SnPSe3 (P21/c), Bi substituting for Se (site 2 of 3), 1 in 24; HSE06; energy of substitution: 1.51 eV
orthorhombic Ni13Al3 intermetallic (Amm2, No. 38), Zn on the Al site (next to 2 Al and 10 Ni), 1 out of 6; PBEsol; energy of substitution: 0.98 eV
CaAs2 (Pnma), Si substituting for As (7-fold site), 1 in 16; HSE06 (remark: doubtful: it includes the strain energy of another functional's geometry); energy of substitution: 0.97 eV
hexagonal titanium nickel antimonide Ti5NiSb3 (P6_3/mcm, No. 193), Zr on the Ti site (8-fold site), 1 out of 20; PBEsol; energy of substitution: 0.00 eV
triclinic MgP2H10O10 (P-1, No. 2), Te on the P site, 1 out of 4; mBEEF (remark: doubtful: it includes the strain energy of another functional's geometry); energy of substitution: 5.64 eV
hexagonal Ni3InSn2 intermetallic (P6/mmm, No. 191), Ga on the In site, 1 out of 6; BEEF-vdW; energy of substitution: -0.10 eV
hexagonal calcium cobalt boride CaCo3B2 (P6/mmm, No. 191), La on the Ca site, 1 out of 6; PBEsol; energy of substitution: -0.19 eV
Ag3SbTe4 (C2/m), Po substituting for Te (next to 4 Ag and 2 Sb), 1 in 12; PET-MAD-S 1.6 (machine-learned potential); energy of substitution: 0.16 eV
orthorhombic calcium niobium nickel arsenide Ca2NbNi3As4 (C222, No. 21), Pb on the As site (site 3 of 3), 1 out of 12; r²SCAN; energy of substitution: 1.97 eV
In3Ga2AsSb4 (P1), Mg substituting for In (next to 1 As and 3 Sb), 1 in 9; HSE06 (remark: doubtful: it includes the strain energy of another functional's geometry); energy of substitution: 0.26 eV
La2Rh3CuAl4 (P-4m2), Mn substituting for Rh (4-fold site), 1 in 12; SevenNet-l3i5 (machine-learned potential); energy of substitution: 1.91 eV
trigonal ZrSn3S6Se2 (P3m1, No. 156), P on the S site (site 4 of 6), 1 out of 18; LDA (remark: doubtful: it includes the strain energy of another functional's geometry); energy of substitution: 2.25 eV